DFT results

Compound; Space group; System; Theory; Remark; Result
zinc-blende AlP; F-43m; B on P's site, neutral, 2 unpaired electrons, 1e20 defects/cm³; r2SCAN + T-matrix and Boltzmann transport; "this method missed its lab check; leaves out scattering by the defect's spin or reorientation; rough, as its electronic state depends on the k-points"; "mean phonon-defect scattering rate (1 THz) 0.56 ns⁻¹; mean phonon-defect scattering rate (1.5 THz) 4.1 ns⁻¹; mean phonon-defect scattering rate (2 THz) 24 ns⁻¹; mean phonon-defect scattering rate (3 THz) 110 ns⁻¹; mean phonon-defect scattering rate (4 THz) 64 ns⁻¹; mean phonon-defect scattering rate (6 THz) 43 ns⁻¹"
amorphous indium gallium zinc oxide with an atomic ratio of In:Ga:Zn = 1:2:1; -; "O atom (bonded to 1 In, 1 Ga and 2 Zn; 3.59 Å from the defect) at an O vacancy holding two H (charge +2; as one H on metal and a hydroxyl; the missing O was bonded to 1 In, 1 Ga and 1 Zn; nearest metals Zn at 1.9 Å, Ga at 2.1 Å, In at 2.9 Å, Ga at 3.3 Å and Ga at 3.3 Å)"; r²SCAN; "such values missed their lab check; a learned potential made the glass"; "quadrupole coupling C_Q of ¹⁷O 2.03 MHz; field-gradient asymmetry η 0.78"
TiTaN2; I41/amd; F trapped at a vacancy of Ti, F next to 6 N and 2 Ta and 1 Ti, including the vacancy's formation, F taken from F2 gas, removed Ti referred to the pure element; r2SCAN+rVV10 on rescaled r2SCAN geometries; "not checked against measurements; the real crystal is probably full of vacancies, unlike this ideal one"; "solution energy (without zero-point energy) 0.66 eV; solution energy (with zero-point energy from r2SCAN) 0.70 eV"
reaction of adsorbed TiBr₄ with adsorbed SiH₃ to adsorbed TiBr₃ and adsorbed SiH₃Br on Si/Ti-terminated C54-TiSi₂(131) (axes a < b < c); -; -; harmonic transition-state theory on rev-vdW-DF2; "this method missed its lab check on barriers; a lower path, on which other bonds change too, may exist"; "log10 of the forward rate constant in s⁻¹ (200 °C, per site at unit coverages) 1.4; log10 of the forward rate constant in s⁻¹ (300 °C, per site at unit coverages) 3.4; log10 of the forward rate constant in s⁻¹ (400 °C, per site at unit coverages) 4.8; log10 of the backward rate constant in s⁻¹ (300 °C, per site at unit coverages) 5.2"
alpha-quartz germanium dioxide; -; Hf–Hf defect pair (HfGe–HfGe), charge +1, spin 1/2, about C1 symmetry, nucleus: Hf with 5 O at 1.92 to 2.28 Å, part of the defect, 2.13 Å from the atom with the most spin; DD-PBE0 on HSE06 geometries; "a lower, rearranged state exists; the isotropic part lacks core polarization"; "isotropic ¹⁷⁷Hf hyperfine coupling a -30.9 MHz; axial ¹⁷⁷Hf hyperfine coupling b (A∥ = a + 2b) -0.61 MHz"
LaCl₃(101̄0); -; reaction La* + 3 Cl* + 2 CH3COOH(g) → La vacancy + LaCl(CH3COO)2(g) + 2 HCl(g) at a top La atom (originally bonded to 8 Cl), 1.96 nm² surface cell; ωB97M-V//r2SCAN+rVV10; r2SCAN+rVV10 missed its lab check on which materials etch; overall reaction energy per atom removed 4.93 eV
homogeneous gas-phase protolytic reaction between TiCl₃F and HCl producing TiCl₄ and HF; -; -; PW6B95-D3(BJ)//ωB97X-D3(BJ); the same calculation in ωB97M-V missed its lab check on transition metals' reaction enthalpies; reaction enthalpy at 298 K 21.4 kJ/mol
a-InGaO (In:Ga = 3:1); -; O atom (bonded to 2 In and 1 Ga at 1.85 to 2.11 Å), melt-quench model no. 8, without defects; HSE06 on r2SCAN geometries; "such values missed their lab check; a learned potential made the glass"; quadrupole coupling C_Q of ¹⁷O 6.02 MHz
amorphous In-Zn oxide (In:Zn = 1:3); -; "O atom (neighbours Zn at 1.94 Å (which has 4 O), Zn at 1.99 Å (4 O), Zn at 2.06 Å (4 O), Zn at 2.07 Å (4 O); 3.94 Å from the defect) at an O vacancy (charge 0; the missing O was bonded to 4 Zn; nearest metals Zn at 1.2 Å, Zn at 1.5 Å, Zn at 2.6 Å, Zn at 3.0 Å and Zn at 3.0 Å), 1 eV broadening, energy scale calibrated to ZnO's measured peak"; LAK with a full core hole on r2SCAN geometries; "not checked against measurements; a learned potential made the glass; it may ionize in a larger cell; includes a lasting rearrangement of the glass"; "peak cross-section of the O K-edge absorption (1st of 3 peaks) 0.93 Mb; peak cross-section of the O K-edge absorption (2nd of 3 peaks) 0.56 Mb; peak cross-section of the O K-edge absorption (3rd of 3 peaks) 0.40 Mb"
wurtzite gallium nitride; -; As–Ga defect pair (As_N–Gaᵢ), lowest-energy configuration for each charge state; r²SCAN; not checked against measurements; "relaxation volume (charge +3, Fermi level at the valence band top) 32.4 Å³; relaxation volume (charge +3, Fermi level at the conduction band bottom) 49.5 Å³; slope of the formation energy with tensile biaxial strain in the (001) plane (charge +3, Fermi level at the valence band top) -676 meV/%; slope of the formation energy with tensile strain under uniaxial stress along [100] (charge +3, Fermi level at the valence band top, minimum over orientations) -241 meV/%; slope of the formation energy with tensile strain under uniaxial stress along [100] (charge +3, Fermi level at the valence band top, maximum over orientations) -221 meV/%"
aqueous [Cr(C6H5O2)(H2O)4]²⁺; -; "octahedral, quartet, ligand bound by 1 phenolic O and 1 phenolic OH, protonated at coordinated phenolic O; ligand, in any protonation state: catecholate"; ωB97M-V/SMD//B3LYP-D4 with no outer waters; -; "HOMO energy -8.424 eV; LUMO energy (may be a diffuse state) -0.147 eV; continuum solvation energy -916.4 kJ/mol; dipole moment (about the center of mass) 16.80 D"
Fe (iron); Im3̄m, No. 229; diffusion of interstitial B, FM, at the highest saddle point for 3D diffusion, B coordinated by 4 Fe; RPBE; rough, from a coarse k-mesh; relaxation volume 12.2 Å³
IrAl; Pm3̄m, No. 221; free-standing (110) nanofilm (thickness 5.08 nm), 24-monolayer film, J ∥ [001], 300 K; RPBE on rescaled r2SCAN geometries; not checked against measurements; "ballistic conductance per width (Fermi level shifted by -0.2 eV) 25.3 G₀/nm; ballistic conductance per width (Fermi level shifted by -0.1 eV) 25.2 G₀/nm; ballistic conductance per width (Fermi level shifted by +0.1 eV) 26.3 G₀/nm; ballistic conductance per width (Fermi level shifted by +0.2 eV) 35.6 G₀/nm"
elementary step HCOOH(ad) → HCOO(ad) + H(ad) on acac-modified Ir(111) (ligand density 3.1 nm⁻²); -; 1.61 nm² cell, acac: acetylacetonate; harmonic transition-state theory on rev-vdW-DF2; "this method missed its lab check on clean surfaces' barriers; the layer rearranges into a lower form than its reference; the layer has a lower arrangement that the search missed; counts from the reactant's rearranged layer; the top may be too high, as its layer is in a higher form than the reactant's; the search may have missed a lower arrangement of the layer"; "log10 of the forward rate constant in s⁻¹ (200 °C) 4.3; log10 of the forward rate constant in s⁻¹ (300 °C) 5.5; log10 of the forward rate constant in s⁻¹ (400 °C) 6.4"
O-site vacancy in 1:1 Sn:Zn amorphous oxide (cation atomic ratio); -; site-averaged, EF at the CBM, relative to ½O₂; HSE06 (relaxed in HSE06); "a learned potential made the glass; not checked against measurements"; formation energy (charge +2) 3.23 eV
vapor-phase conversion of TaI₅ and GeH₄ into TaHI₄ and GeH₃I by exchange of ligands; -; -; ωB97X-D3(BJ); -; "Ta-I distance (reacting bond in the first reactant) 2.61 Å; Ta-I Mayer bond order (reacting bond in the first reactant) 1.26; Hirshfeld charge on the Ta in the first reactant 0.34 e; Ge-H distance (reacting bond in the second reactant) 1.53 Å; Ge-H Mayer bond order (reacting bond in the second reactant) 0.96; Hirshfeld charge on the Ge in the second reactant 0.24 e"
Pt₂Si (diplatinum silicide); I4/mmm, No. 139; tensile axis ∥ [001], all other σij = 0; r²SCAN; -; "volume change (at 1% tensile strain) 0.4 %; volume change (at 2.5% tensile strain) 1.0 %; volume change (at 5% tensile strain) 2.1 %; volume change (at 7.5% tensile strain) 3.2 %; volume change (at 10% tensile strain) 4.3 %; volume change (at 12.5% tensile strain) 5.6 %"
bare β-Si3N4(0001); -; "Cl atom (bonded to Si; Cl-Si 2.09 Å; one of 2 alike) of intact adsorbed Si2Cl6, coverage 0.67 per nm²"; HSE06 ΔSCF on r2SCAN+rVV10 geometries; "its lab check passed, but had no case like this; the surface is metastable, as it has a lower form; partly dissociated, with a bond stretched by over 18%; at best metastable, as a reacted form is lower"; core-level Cl 2p3/2 binding energy (from the vacuum level of the adsorbate-free surface, calibrated to one measured line) 204.74 eV
CH₃N(CH₂)NH* on Pt(111); -; -; r2SCAN+rVV10//rev-vdW-DF2; the same calculation in rev-vdW-DF2 missed its lab check; formation energy (against CH4(g), NH3(g) and H2(g)) 2.58 eV
homogeneous gas-phase protolytic reaction between Sn(CH₃)₃I and HI producing Sn(CH₃)₂I₂ and CH₄; -; -; ωB97M-V//ωB97X-D3(BJ); -; "Eckart tunneling factor at the highest transition state (100 °C) 2.7; Eckart tunneling factor at the highest transition state (200 °C) 1.8; Eckart tunneling factor at the highest transition state (300 °C) 1.5; Eckart tunneling factor at the highest transition state (400 °C) 1.3"
amorphous In-Ga-Zn oxide (In:Ga:Zn = 2:1:3); -; "O atom (bonded to 3 In and 1 Zn; 2.85 Å from the defect) at an O vacancy holding one H (charge +1; as H on metal; the missing O was bonded to 2 In and 2 Zn; nearest metals Zn at 1.8 Å, In at 2.0 Å, In at 2.5 Å, Zn at 2.7 Å and In at 3.5 Å)"; LAK on r2SCAN geometries; "such values missed their lab check; a learned potential made the glass"; quadrupole coupling C_Q of ¹⁷O 1.71 MHz
a-GaZnO (Ga:Zn = 5:1); -; "O atom (bonded to 2 Ga and 2 Zn; 3.12 Å from the defect) at interstitial H (charge -1; as a hydroxyl; nearest metals Ga at 2.4 Å, Ga at 2.6 Å, Zn at 2.7 Å, Ga at 3.0 Å and Ga at 3.2 Å)"; r²SCAN; "not checked against measurements; a learned potential made the glass; metals trap two of the electrons; includes a lasting rearrangement of the glass; without the cell's charged background, about 0.2 eV higher per unit of positive charge; with the core hole its sign may differ"; "initial-state O 1s binding-energy shift (relative to its element's mean in the defect-free film) -0.09 eV; initial-state O 1s binding-energy shift (relative to the same atom without the defect) 0.04 eV"
amorphous indium gallium zinc oxide with an atomic ratio of In:Ga:Zn = 3:1:2; -; O atom (neighbours Ga at 1.82 Å (which has 4 O), Ga at 1.85 Å (4 O), In at 2.17 Å (5 O)), defect-free, melt-quenched sample 5, broadened by 1 eV, energy scale aligned to the experimental peak of ZnO; r2SCAN with a full core hole; "not checked against measurements; a learned potential made the glass"; "peak cross-section of the O K-edge absorption (1st of 2 peaks) 1.23 Mb; peak cross-section of the O K-edge absorption (2nd of 2 peaks) 0.34 Mb"
the aqueous cleavage of the In-P bond of In(OH)2(H2O)-PH2 (a cluster model of InP) by water; -; 2 further explicit waters, in pure water, hydrolysis; ωB97M-V/C-PCM//B3LYP-D4; "this method missed its lab check; includes the metal's uptake of water; the metal may hold too few waters"; "Gibbs energy of the second transition state relative to the separated reactants (In-P breaks, 25 °C) 25.6 kJ/mol; Gibbs energy of the product complex relative to the separated reactants (25 °C) 22.7 kJ/mol"